Simulation summary

When Sn on Ga's site with added H near the interface of amorphous Al2O3 on amorphous InGa3Zn2O8 (6.3 Å into the amorphous InGa3Zn2O8 from interface 1) is calculated with TASK (remark: one site in one model; a metastable level in HSE06; the same calculation in HSE06 missed its lab check), the transition level above valence band of amorphous InGa3Zn2O8 (+1/0) is 1.55 eV.